pristine W(110), reaction C4H11O3Si* + H2O → Si(nBu)(OH)3 + OH* at a full inhibitor layer of butyltrihydroxysilane (bound by Si(nBu)(OH)3 → SiC4H11O3* + ½ H2; 5.4 per nm²), slab cell with a surface area of 1.48 nm²
functional: rev-vdW-DF2//r²SCAN+rVV10
remark: r2SCAN+rVV10 missed its lab check on layers' densities and losses; other bonds change too
reaction energy between isolated reactants and isolated products: 1.95 eV

a-TiO$_{2}$ slab with 4.1 surface OH per nm², reaction O-H* + Mo(C6H6)2 → O-Mo(C6H6)(C6H6·H)*, 1.46 nm² surface unit cell, gas-phase pressure of 10 Pa
functional: transition-state theory on HSE06-D3(BJ)//r²SCAN+rVV10
remark: r2SCAN+rVV10 missed its lab check on sticking probabilities; a lower path may exist; a structure isn't fully relaxed; an electron probably moves on adsorption; one patch of a glass that a learned potential made; the adsorbed molecule is an ion; the path was followed in a higher electronic state; the product can fall back, so it assumes a further step that takes 1 s; with estimated vibrations
log10 of the site-normalised net rate (s⁻¹) at 150 °C, parallel reactions not considered: -4.4
log10 of the site-normalised net rate (s⁻¹) at 250 °C, parallel reactions not considered: -3.2
log10 of the site-normalised net rate (s⁻¹) at 350 °C, parallel reactions not considered: -4.6
log10 of the site-normalised net rate (s⁻¹) at 450 °C, parallel reactions not considered: -5.7

pristine Cu(111), reaction C4H7O2* + H2O → nPrCOOH + OH* at a full inhibitor layer of butanoic acid (bound by nPrCOOH → C4H7O2* + ½ H2; 6.1 per nm²), slab cell with a surface area of 1.48 nm²
functional: rev-vdW-DF2//r²SCAN+rVV10
remark: r2SCAN+rVV10 missed its lab check on layers' densities and losses; a higher saddle may lie on the way; a lower path may exist
apparent activation energy relative to the separated reactants: 0.51 eV

bare Ru(0001), reaction Ru(tmm)(CO)3 → Ru(tmm)(CO)2* + CO* (Ru(tmm)(CO)3 = tricarbonyl(trimethylenemethane)ruthenium) at a full inhibitor layer of imidazole (bound by imidazole → C3H3N2* + ½ H2; 4.4 per nm²), less one molecule per cell,, 1.57 nm² cell
functional: optB88-vdW//r²SCAN+rVV10
remark: not checked against measurements; the inhibitors move aside, over an unknown barrier
energy of the adsorbed products relative to the separated reactants: -0.37 eV

wurtzite-phase ZnO(0001) hydroxylated to a coverage of 5.6 bridge-bonded OH per nm², reaction [C4H9S]* + Ru(EtCp)2 → EtCp* + [C4H9S]Ru(EtCp) (Ru(EtCp)2 = bis(ethylcyclopentadienyl)ruthenium) at a full inhibitor layer of butanethiol (bound by BuSH + OH* → C4H9S* + H2O; 5.5 per nm²), slab cell with a surface area of 1.44 nm²
functional: rev-vdW-DF2//r²SCAN+rVV10
remark: not checked against measurements; from a constrained structure, not a true saddle; the polar slab has an unscreened field
apparent activation energy relative to the separated reactants: 8.52 eV
activation barrier relative to the adsorbed state: 8.94 eV

F/TiN(111) (1 ML, adsorbed at the next-layer N sites), tetrakis(ethylmethylamido)hafnium adsorbed, slab cell with a surface area of 0.93 nm²
functional: transition-state theory on r²SCAN+rVV10
remark: not checked against measurements; crowded by its periodic images
Arrhenius activation energy of molecular desorption at 250 °C: 0.88 eV
log10(A$_{des}$ / s⁻¹) for molecular desorption at 250 °C: 19.4
log10(k$_{des}$/s⁻¹) for molecular desorption at 150 °C: 8.9
log10(k$_{des}$/s⁻¹) for molecular desorption at 250 °C: 11.0
log10(k$_{des}$/s⁻¹) for molecular desorption at 350 °C: 12.3

amorphous HfO2 with 6.7 OH per nm², tetrakis(tert-butoxo)hafnium adsorbed on a full inhibitor layer of ethanol (bound by EtOH + OH* → C2H5O* + H2O; 5.9 per nm²), less one molecule per cell,, 1.19 nm² cell
functional: optB88-vdW//r²SCAN+rVV10
remark: not checked against measurements; crowded by its periodic images; one patch of a glass that a learned potential made
adsorption energy for molecular (undissociated) adsorption, negative if favourable: -1.54 eV

bare Mo(110), reaction CoCp(CO)2 → Co(C5H5)(CO)* + CO* (CoCp(CO)2 = dicarbonyl(cyclopentadienyl)cobalt), 1.12 nm² cell
functional: r²SCAN+rVV10
Co–C separation at the saddle point for the bond that breaks: 2.30 angstrom
lower bound on the imaginary frequency of the transition state: 137 cm^-1